Simulation summary

We ran r²SCAN+rVV10 on Sc3Ir2 (#164) and found that its density is 8.93 g/cm³, its energy above competing phases is 49 meV/atom, its cohesive energy is 6.46 eV/atom and its states at Fermi level is 0.68 per eV per atom.

When La2YSb2 (Pnma) is calculated with PBEsol, the density is 6.32 g/cm³, the energy above competing phases is 135 meV/atom and the states at Fermi level is 1.00 per eV per atom.